DFT results

Q: What does HSE06 give for In on Si's site next to a vacancy of Si in diamond cubic Si (Fd-3m) (charge -1, spin 1, about D3d symmetry, nucleus: Si with 4 Si at 2.35 to 2.36 Å, 3.91 Å from the atom with the most spin, mean of 12 alike) (remark: rough, as it's sensitive to the k-mesh; the isotropic part lacks core polarization)?
A: The weakest principal silicon-29 hyperfine coupling is -3.61 MHz, the median-magnitude eigenvalue of A(²⁹Si) is -3.71 MHz and the largest-magnitude principal value of the ²⁹Si hyperfine tensor is -7.56 MHz.

Task: estimate the HSE06 result for a nearest-neighbor Mg_Si–V_C pair in 4H-silicon carbide (4H polytype, charge -1, spin 1/2, on the hexagonal site of C and the quasi-cubic site of Si, about Cs symmetry, nucleus: Si with 4 C at 1.88 to 1.89 Å, 3.01 Å from the atom with the most spin) (remark: the isotropic part lacks core polarization).
Answer: weakest principal silicon-29 hyperfine coupling -25.7 MHz, median-magnitude eigenvalue of A(²⁹Si) -26.5 MHz and largest-magnitude principal value of the ²⁹Si hyperfine tensor -34.1 MHz